First-principles data

- Sr3Co4Sn4 (I-43m): DFT-r2SCAN magnetic moment 0.29 Bohr magnetons per atom
- C₈H₂₄N₆NiO₄ (P1̄, triclinic): r2SCAN+rVV10 magnetic moment 0.05 Bohr magnetons per atom
- NiPdAu₂O₄ (C2/m, monoclinic): r2SCAN+U magnetic moment 0.00 Bohr magnetons per atom
- K₂Cr₂GeSe₆ (C2/m, monoclinic): r2SCAN+rVV10 magnetic moment 0.00 Bohr magnetons per atom
- ScZrCo₄ (F4̄3m, cubic): DFT-r2SCAN magnetic moment 0.63 Bohr magnetons per atom
- Mg₅CrS₆ (C2/m, monoclinic): DFT-r2SCAN magnetic moment 0.00 Bohr magnetons per atom
- FeIrTe₄ (P2₁/c, monoclinic): DFT-r2SCAN magnetic moment 0.48 Bohr magnetons per atom
- Zr₂Ta₃Fe (R3̄m, rhombohedral): DFT-r2SCAN magnetic moment 0.00 Bohr magnetons per atom
- Ba₂₄Sr₅ (Cm, monoclinic): DFT-r2SCAN magnetic moment 0.20 Bohr magnetons per atom
- MnFeGa2 (Pmmm): DFT-r2SCAN magnetic moment 0.00 Bohr magnetons per atom
- FeCO₃ (C2/c, monoclinic): r2SCAN+U magnetic moment 0.00 Bohr magnetons per atom
- TaCoNi₂ (I4/mmm, tetragonal): DFT-r2SCAN magnetic moment 0.00 Bohr magnetons per atom
- Fe6NiGe (C2/m): DFT-r2SCAN magnetic moment 2.14 Bohr magnetons per atom
- NiPt12Zn3 (P4/mmm): DFT-r2SCAN magnetic moment 0.00 Bohr magnetons per atom
- MoMn₂ (P6₃/mmc, hexagonal): DFT-r2SCAN magnetic moment 0.00 Bohr magnetons per atom
- TiCrIrAl (F4̄3m, cubic): DFT-r2SCAN magnetic moment 0.50 Bohr magnetons per atom
- Ti₂CoZn (P4/mmm, tetragonal): DFT-r2SCAN magnetic moment 0.00 Bohr magnetons per atom
- Na₂Mn₂TiS₆ (C2/m, monoclinic): DFT-r2SCAN magnetic moment 0.00 Bohr magnetons per atom
- Ni₉InAl₂ (P4/mmm, tetragonal): DFT-r2SCAN magnetic moment 0.22 Bohr magnetons per atom
- GaPaV2O8 (Cmmm): DFT-r2SCAN magnetic moment 0.00 Bohr magnetons per atom
- FeRhAu (Cmcm, orthorhombic): DFT-r2SCAN magnetic moment 1.38 Bohr magnetons per atom
- HfMn₂Si₂ (I4/mmm, tetragonal): DFT-r2SCAN magnetic moment 0.87 Bohr magnetons per atom
- Ca3MgMnO6 (R-3c): r2SCAN+U magnetic moment 0.00 Bohr magnetons per atom
- Ni₂SbO₃ (P1̄, triclinic): r2SCAN+U magnetic moment 0.00 Bohr magnetons per atom